rubidium vanadium sulfide RbVS₂ in C2/c, no. 15
functional: r2SCAN+rVV10
electron effective mass: 6.70 m_0

KTaSi3O9 in P-6c2
functional: DFT (r2SCAN)
electron effective mass: 3.50 m_0

tungsten chromium germanide W₂Cr₃Ge in R3̄m, no. 166
functional: DFT (r2SCAN)
Ge-site V_zz: -10.8 ×10²¹ V/m²
quadrupole asymmetry parameter for germanium: 0.04
magnitude of the Ge quadrupole coupling constant: 51.4 MHz
position of the highest-frequency peak in the germanium NQR spectrum: 8.57 MHz

La-Y-In compound LaYIn in P6₃/mmc, no. 194
functional: DFT (r2SCAN)
unscreened free-electron (Drude) plasma energy: 3.01 eV
lowest bare plasma energy over all polarisations: 2.69 eV
lowest volume plasmon energy E_p: 12.05 eV
plasmonic figure of merit −ε′/ε″ at 633 nm: 0.01
solar-weighted absorptance of an optically thick sample: 46 %
luminous transmittance T_lum for a 10 nm thin film: 28 %

ordered Cs₁.₅K₀.₅NpTe₃ in C2/m, no. 12
functional: r2SCAN+rVV10
VB1–VB2 splitting in the spin channel of the VBM: 0.05 eV

Nb-Ni-Al compound NbNi₄Al in C2/m, no. 12
functional: DFT (r2SCAN)
average QTAIM charge of Nb: 1.15 e
average QTAIM charge of Ni: -0.74 e
average QTAIM charge of Al: 1.83 e

Sr₂Sn(Se₄)(OH)₆·6H₂O in P1̄, no. 2
functional: r2SCAN+rVV10
elastic stiffness C24: -2.3 GPa
elastic stiffness C25: -2.4 GPa
elastic stiffness C26: 0.3 GPa
elastic stiffness C34: 0.6 GPa
elastic stiffness C35: -3.6 GPa
elastic stiffness C36: 2.0 GPa

chromium gallium carbide Cr₃GaC in Pm3̄m, no. 221
functional: DFT (r2SCAN)
shear modulus of elasticity: 126 GPa
modulus of elasticity: 292 GPa
Poisson ratio (ν): 0.16
ρ_calc: 6.40 g cm⁻³
incompressibility K: 144 GPa
elastic anisotropy (universal index): 0.18

Ti-Co-Pt-Zn compound TiCoPtZn in F4̄3m, no. 216
functional: DFT (r2SCAN)
calculated electronic band gap: 0.00 eV

ordered ZrGa₀.₇₅Al₀.₂₅ in Pmm2, no. 25
functional: DFT (r2SCAN)
mean atomic volume: 19.4 Å³/atom

strontium aluminum silicide Sr₃Al₂Si₂ in Immm, no. 71
functional: DFT (r2SCAN)
first-neighbor distance r(Al–Si): 2.52 Å
first-neighbor distance r(Sr–Al): 3.32 Å

La-Co compound La₂Co₃ in Immm, no. 71
functional: DFT (r2SCAN)
net spin moment: 0.00 μB per atom